- m-phase Hf0.5Zr0.5O2 (P21/c) with a titanium content of 6.25% of all cations, epitaxially strained to the (111) plane of the polar phase at +2% biaxial strain, in its own lowest-energy orientation, single Hf15Zr15Ti2O64 SQS: r2SCAN+rVV10 average Bader charge of Ti 2.35 e, average Bader charge of Hf 2.72 e, average Bader charge of Zr 2.68 e, average Bader charge of O -1.34 e
- Ti-substituted Pbca HfO2 (antipolar orthorhombic), Ti/(all cations) = 6.25%, epitaxially strained to the (111) plane of the polar phase at +3% biaxial strain, in its own lowest-energy orientation, single Hf30Ti2O64 SQS: r2SCAN+rVV10 average Bader charge of Ti 2.35 e, average Bader charge of Hf 2.73 e, average Bader charge of O -1.36 e